| crystal | space group | system | theory | remark | result |
|---|---|---|---|---|---|
| Sr2CaWN4 | Pmn21 | neutral Ca-on-W antisite, 32-atom cell, from the pure elements | DFT-PBEsol | - | formation energy 8.54 eV |
| wolframite InTaO4 | P2/c | Zn substituting for In, 1 in 4 | DFT-r2SCAN | - | energy of substitution 3.08 eV |
| cubic Zn3Mo | Pm-3m, no. 221 | neutral V_Zn, 32-atom simulation cell | DFT-r2SCAN | - | density of states within about 0.4 eV of the Fermi energy 0.245 states/eV per atom |
| Ba3MoO6 | C2/m | (010) surface, 9.1 Å film | DFT-r2SCAN | doubtful: the cells may differ in a second way, such as a distortion that only some of them made, so their differences needn't come from the stated change | electron affinity 2.85 eV |
| tetragonal Ir2UGe2 (100) surface | P4/nmm, no. 129 | slab thickness = 6.2 Å | DFT-r2SCAN | not the ground state; doubtful: it includes the strain energy of another functional's geometry | surface formation energy 1.59 J/m^2 |
| hexagonal PtTiSi | P63mc, no. 186 | Zn_Pt, 1 of 12 replaced | DFT (LDA) | - | density of states within about 0.4 eV of the Fermi energy 0.493 states/eV per atom |
| tetragonal Hg5Mn2 (100) surface | P4/mbm, no. 127 | slab thickness = 9.7 Å | DFT (LDA) | - | net magnetic moment μ 1.13 μ_B/atom |
| monoclinic Ag3Br4Cl | Cm, no. 8 | - | DFT-r2SCAN | - | density of states within about 0.4 eV of the Fermi energy 0.413 states/eV per atom; ΔE_mix vs. C2/m Ag3Cl5 and C2/m Ag3Br5 0.839 meV per atom |
| In3GaSe4 | Pm | sheet, 2 layers | rev-vdW-DF2 | doubtful | VBM depth below vacuum 5.89 eV |
| Sc2Ir | Fd-3m | Ti substituting for Sc (6-fold site), 1 in 16 | PET-MAD-S 1.6 (machine-learned potential) | - | energy of substitution -0.27 eV |
| Fe2CoNi3 | Cmmm | neutral Co vacancy, 36-atom cell | r2SCAN+rVV10 | - | density of states within about 0.4 eV of the Fermi energy 0.568 states/eV per atom; spin polarisation of the electronic states near the Fermi level -54.88 %; net spin magnetization integrated over the cell 56.74 μB; largest atomic spin magnetic moment 3.132 μB |
| monoclinic SnGe3Si | Cm, no. 8 | Al_Ge (site 4 of 6), 1 of 18 replaced | DFT (LDA) | doubtful | energy of substitution 0.15 eV |
| Y5Ir4Ni | P4/mmm | (110) surface, 7.1 Å film | DFT-r2SCAN | - | avg. NN distance r_NN 2.865 Å; slab thickness between the outermost nuclei 4.982 Å; shortest interatomic contact 2.740 Å |
| CdHgZn2Te4 | Cm | (010) surface, 11.1 Å film | DFT-HSE06 | - | electron affinity 3.63 eV |
| Ga3InSe3S | - | neutral V_Se (next to 1 Ga and 2 In) in a sheet, 32-atom simulation cell | rVV10 | doubtful | VBM depth below vacuum 5.56 eV |
| AlB2-type VB2 | P6/mmm | Gd substituting for V, 1 in 8 | PBEsol+SOC | - | density of states within about 0.4 eV of the Fermi energy 0.407 states/eV per atom; net spin magnetization integrated over the cell 6.504 μB; largest atomic spin magnetic moment 6.610 μB; maximum absolute site-resolved orbital moment m_orb 0.015 μB |
| Hf2ZrSnS8 | C2/m | sheet, 1 layer | r2SCAN+D3(BJ) | - | formation energy per atom -1.46 eV per atom |
| 2H delafossite copper aluminum dioxide | - | Pt_Al, 1 of 8 replaced | DFT-HSE06 | doubtful: the cell's symmetry or starting geometry may have kept it from a lower structure | computed energy gap between occupied and unoccupied states 0.000 eV |
| orthorhombic Co8NbTa2Ti | Pmm2, no. 25 | neutral V_Ta (next to 12 Co, 2 Nb and 2 Ta), 24-atom supercell, elemental reference states | DFT-PBEsol | - | formation energy 2.78 eV |
| tetragonal FeIrCaGe2 | I-4m2, no. 119 | Ba_Ca, 1 of 5 replaced | DFT-r2SCAN | - | cell length a 4.110 Å; cell parameter along the c axis 10.76 Å; mean dopant-site bond length (CN = 16) 3.317 Å; change in average atomic volume 3.363 % |
| BaIrRhSi2 | I-4m2 | (100) surface, 8.2 Å film | DFT-r2SCAN | - | work function φ 3.77 eV |
| Cr5Pt3 | Cmmm | Al substituting for Pt (next to 8 Cr and 4 Pt), 1 in 12 | PET-OMat-S (machine-learned potential) | - | energy of substitution 0.00 eV |
| monoclinic Pb3SeTe2 (010) surface | C2/c, no. 15 | slab thickness = 13.4 Å | mBEEF | - | VBM depth below vacuum 5.01 eV |
| monoclinic BiCsN (110) surface | C2/m, no. 12 | slab thickness = 9.2 Å | DFT-HSE06 | doubtful: it includes the strain energy of another functional's geometry | surface formation energy 0.16 J/m^2 |
| CdHgZnS3 | Pmm2 | neutral Cd-on-Zn antisite (site 1 of 2), 24-atom cell, from the pure elements | DFT-r2SCAN | - | formation energy 0.39 eV |
| Sc2Pt9Ni | P4/mmm | Co substituting for Pt (site 1 of 4), 1 in 18 | DFT-r2SCAN | doubtful | net spin magnetization integrated over the cell 6.313 μB |
| monoclinic Zn12Lu | C2/m, no. 12 | Ga_Zn (10-fold site), 1 of 24 replaced | DFT-HSE06 | - | energy of substitution 0.17 eV |
| orthorhombic GaPtSc (010) surface | Pnma, no. 62 | slab thickness = 6.5 Å | DFT-HSE06 | doubtful: it includes the strain energy of another functional's geometry | surface formation energy 1.71 J/m^2 |
| KLiCrO4 | I-4 | - | DFT-PBEsol | - | lowest q = 0 optical phonon frequency ν_opt (minus sign if imaginary) 40.74 1/cm |
| monoclinic AlCo2MnSc2 | C2/m, no. 12 | - | mBEEF | - | net magnetic moment μ 0.65 μ_B/atom |
| ScNi2Si | P63/mmc | neutral Ni vacancy, 32-atom cell, from the pure elements | DFT-HSE06 | doubtful: it includes the strain energy of another functional's geometry | formation energy 1.56 eV |
| monoclinic W3Si5C8 | Cm, no. 8 | - | DFT-HSE06 | - | density of states within about 0.4 eV of the Fermi energy 0.146 states/eV per atom |